Simulation summary

Calculations on Ba2CrS4 in Pnma with r2SCAN yield a formation energy from the elements of -1.8 eV per atom.
Calculations on orthorhombic RaTm2Se4 in No. 62 with r2SCAN yield a formation energy from the elements of -2.3 eV per atom.
Calculations on orthorhombic WCrCo2B2 in No. 31 with r2SCAN yield a formation energy from the elements of -0.3 eV per atom.
Calculations on tetragonal CdInAlGeP4 in No. 82 with HSE06 yield a formation energy from the elements of -0.3 eV per atom.
Calculations on triclinic Nb9Mo2C9 in No. 2 with r2SCAN yield a formation energy from the elements of -0.6 eV per atom.
Calculations on monoclinic NaLaMgTeO6 in No. 7 with r2SCAN yield a formation energy from the elements of -2.4 eV per atom.
With r²SCAN+rVV10, we obtain for monoclinic Er9Zr2Co2Ni6Bi11 in No. 5 a formation energy from the elements of -0.7 eV per atom.
Calculations on hexagonal Cs5Ir14O28 in No. 174 with r2SCAN yield a formation energy from the elements of -0.9 eV per atom.